crystal; space group; functional; result
hexagonal InYS2; No. 194; r2SCAN+rVV10; "density 4.41 g/cm^3; E_hull (compound itself excluded from the hull) 64 meV/atom; cohesion energy 4.92 eV/atom"
Zn2GeSiAs4; I-4; DFT (r2SCAN); "density 5.01 g/cm^3; E_hull (compound itself excluded from the hull) 0 meV/atom; cohesion energy 3.13 eV/atom"
cubic HfTe2; No. 227; r2SCAN+rVV10; "density 7.72 g/cm^3; E_hull (compound itself excluded from the hull) 21 meV/atom; cohesion energy 4.86 eV/atom; electronic density of states at the Fermi level N(EF) 0.05 per eV per atom"
CuSi2P3; Cc; DFT (r2SCAN); "density 3.30 g/cm^3; E_hull (compound itself excluded from the hull) -100 meV/atom; cohesion energy 4.18 eV/atom"